Simulation summary

In₃Ga₂AlAs₆ (No. 25), neutral vacancy on the gallium sublattice, supercell size: 24 atoms, reference: pure elements by r²SCAN (remark: doubtful) -> E_form 3.71 eV
LiNaPb₂Br₄Cl₂ (No. 1) by PET-OMat-S+D3(BJ) (machine-learned potential) -> heat of formation -1.50 eV atom⁻¹
HfZr2Ti5N8 (R3m), C substituting for N (site 3 of 8), 12.5% C by BLYP -> near-Fermi-level density of states (DOS, window half-width ≈ 0.4 eV) 0.391 states/eV per atom
HgGa₂Se₂, (010) thin film, approximately 9 Å in thickness, {11-20}-oriented with respect to the parent hexagonal axes by HSE06 -> electron affinity 3.85 eV